Compound  Space group  Case  Theory  Remark  Defect formation energy [eV]
In₄HgTe₃  P2/c  neutral point defect Hg_In (next to 2 Hg and 4 Te), 32 atoms per supercell, pure elements as reference  DFT-LDA  doubtful: it includes the strain energy of another functional's geometry  0.3
ScZrSnC  P-6m2  neutral Sn interstitial, 32-atom cell, from the pure elements  revTPSS  doubtful: it includes the strain energy of another functional's geometry  3.8
HfZrCGe  P6̄m2  neutral point defect V_C, 32 atoms per supercell, pure elements as reference  GGA-PBEsol  -  3.2
In₆P₄AsSb  P3m1  neutral point defect Sb_In (site 5 of 6), 36 atoms per supercell, pure elements as reference  r2SCAN meta-GGA  -  2.2